Computed values

Formula; Case; Functional; Remark; Base-10 logarithm of the per-site net rate in s⁻¹ at 150 °C, assuming no competing reactions; Base-10 logarithm of the per-site net rate in s⁻¹ at 250 °C, assuming no competing reactions; Base-10 logarithm of the per-site net rate in s⁻¹ at 350 °C, assuming no competing reactions
amorphous HfO2 with 6.7 OH per 100 Å² of surface; "reaction [C6H6N]* + HfCpCl3 → Cl* + [C6H6N]Hf(C5H5)Cl2 (HfCpCl3 = trichloro(cyclopentadienyl)hafnium) at a full inhibitor layer of aniline (bound by aniline + OH* → C6H6N* + H2O; 4.2 per nm²), less one molecule per cell,, A = 1.19 nm², P = 10 Pa"; transition-state theory on HSE06-D3(BJ)//r²SCAN+rVV10; "not checked against measurements; from a constrained structure, not a true saddle; one patch of a glass that a learned potential made; with estimated vibrations"; -2.6; -2.5; -2.4